Simulation summary

When tetragonal TiAl3(001) on cubic K2Se(111), coincidence cell 3 is calculated with r2SCAN+rVV10, the shortest distance across is 2.73 Å and the interface dipole is 3.83 eV.